Within DFT (r2SCAN), Pt2CoW [I4/mmm, tetragonal] is found to have an electronic density of states near the Fermi level (within about 0.2 eV) of 1.048 states/eV per atom, a mean carrier speed at the Fermi energy of 2.712 10⁵ m/s, a degree of spin polarisation around EF of -43.67 % and a highest spin moment of any atom of 1.676 μB. In2Al2BAs2P3 [Cm] was studied in hybrid DFT (HSE06), where its cell volume per atom equals 21 Å³ per atom. InGa5Te3Se3 [Cm] was studied in HSE06+D3, where its cell volume per atom equals 29 Å³ per atom. A neutral tellurium vacancy defect (site 3 of 4) in ordered Cd0.6Zn0.4Se0.2Te0.8 [R3m, rhombohedral] (40-atom host supercell) was studied in HSEsol, where its theoretical largest Eg near the Fermi energy equals 1.442 eV and its theoretical energy separation between the highest filled and lowest empty states equals 1.442 eV. Within hybrid DFT (HSE06), the (11-20) surface of LuFrSe2 [R-3m, rhombohedral] (slab thickness = 4.1 Å) is found to have an electron affinity χ of 2.1 eV. Within DFT (PBEsol), Sn3Mg2O8 [C2/m, monoclinic] (remark: doubtful) is found to have a direction-averaged hole mass mh (harmonic mean) of 2.111 m_e. Within MACE-MPA-0 (machine-learned potential), Cu4Ti3Ge2 [P-62m, hexagonal] (remark: without LO-TO splitting) is found to have an ω_max(Γ) of 252 cm-1. A sheet of HfSn2S2Se4 [C2/m] (2 layers) was studied in HLE17, where its VBM depth below vacuum equals 7.4 eV. Bi2PdY6 [P-62m, hexagonal] was studied in r2SCAN+D3(BJ)-ATM, where its cell volume per atom equals 28 Å³ per atom. Iron on the tellurium site in hexagonal gallium telluride (site fraction 1/16) was studied in r2SCAN+D3(BJ), where its substitutional energy equals 3.9 eV. HfTi3Al2C2 [P3m1] was studied in rev-vdW-DF2, where its electronic density of states near the Fermi level (within about 0.4 eV) equals 0.389 states/eV per atom. Within hybrid DFT (HSE06), the (100) surface of NiRhLaSi2 [P4/nmm, tetragonal] (slab thickness = 6.1 Å) is found to have an electronic density of states near the Fermi level (within about 0.2 eV) of 0.549 states/eV per atom.